Calculated properties

Formula & Space group & System & Functional & Remark & Result \\
\hline
Cl migration along the Σ9 (114)[11̄0] symmetrical tilt grain boundary in fcc Cu & - & - & r2SCAN meta-GGA & this method missed its lab check; may depend on the cell's width & migration energy of the Cl interstitial or interstitialcy along [221̄] 1.72 eV \\
In-Zn-O in the amorphous phase (In:Zn at. ratio 1:2) & - & O atom (of a hydroxyl; neighbours Zn at 2.03 Å (which has 5 O), Zn at 2.05 Å (4 O), In at 2.26 Å (6 O); H at 0.969 Å; 0.97 Å from the defect) at interstitial H (charge +1; as a hydroxyl; nearest metals Zn at 2.4 Å, Zn at 2.4 Å, Zn at 2.5 Å, Zn at 2.6 Å and In at 2.8 Å) & HSE06 on r²SCAN geometries & such values missed their lab check; a learned potential made the glass & ¹⁷O quadrupole coupling constant (C_Q) -6.45 MHz; electric-field-gradient (EFG) asymmetry η 0.33 \\
amorphous In-Ga-Zn-O (In:Ga:Zn = 10:1:1) & - & In atom (bonded to 6 O; 2.73 Å from the defect) at two interstitial H from a split H2 (charge 0; as one H on metal and a hydroxyl; the metals nearest to either H are In at 1.9 Å, In at 2.0 Å, In at 2.5 Å, In at 2.6 Å and In at 2.7 Å) & r2SCAN meta-GGA & not checked against measurements; a learned potential made the glass; with the core hole its sign may differ & In 1s XPS binding energy shift (initial-state approximation) referenced to the mean of all In sites in the defect-free film -0.07 eV; initial-state contribution to the In 1s binding energy shift, referenced to the same atom with no defect present 0.39 eV \\
ruthenium dioxide & P4₂/mnm & interstitial fluorine (Fᵢ) diffusion & PBEsol on rescaled r²SCAN geometries & not checked against measurements; run without spin, though r2SCAN would give the crystal moments; an unconverged hop may be higher; a lower path may have been missed & classical migration barrier in the [001] direction (no zero-point correction) 0.13 eV; diffusion barrier along [001] with r2SCAN zero-point correction 0.11 eV \\
beta-gallium oxide & - & point defect Oᵢ, N↑ − N↓ equivalent to 1 μB at q = -1 and 0 μB at q = -2, higher-lying local minimum at q = -2 & r2SCAN meta-GGA & one charge is never the lowest (negative U); a lower electronic state was found; the carrier changes its orbital on the way; such barriers missed their lab check, and real ones can be far lower & classical electron capture barrier at charge -1 from the configuration coordinate diagram 0.22 eV; Marcus barrier for conduction-band electron capture by the -1 charge state 0.14 eV \\
As dangling bond (backed by three Ga) with added OH near the interface of HfO2 on GaAs(110) & - & depth 1.1 Å in GaAs, interface 2 = lower (110) GaAs face meeting HfO₂ & HISS & one site in one model; the site was built around H, so may be tight; a lower structure may be missing; the passivant also bonds to other atoms; its depth differs with its charge; not checked against measurements & BE relative to a free OH radical (positive = bound), charge state 0 initial and final 3.05 eV \\
Mo(110)/BCC Ta(110) coincidence interface doped with Hf & - & preferred site, one solute per 0.63 nm², interface cell of 9:8 surface cells, relative rotation 19.5°, strain applied to Ta 1.1% and 1.1% & r2SCAN meta-GGA & an idealized interface, with no sites tried inside the Ta; an atom of the conductor has entered the other material & closest Hf-Mo separation at the solute atom 2.76 angstrom; atoms-in-molecules (AIM) charge of the Hf solute atom 1.16 e; Voronoi volume of the Hf solute 16.2 Å^3 \\
Al₀.₇₅Sc₀.₂₅N, layered hexagonal, buckling suppressed by constraint, cation-site dopants Zn (4.17%) and Zr (4.17%) & - & fully relaxed Al₃₂Sc₁₂Zr₂Zn₂N₄₈ supercell, one special quasi-random structure & r²SCAN+rVV10 & - & mean Bader charge on Al atoms 2.51 e; mean Bader charge on Zr atoms 2.32 e; mean Bader charge on Sc atoms 1.88 e; mean Bader charge on Zn atoms 1.10 e; mean Bader charge on N atoms -2.29 e \\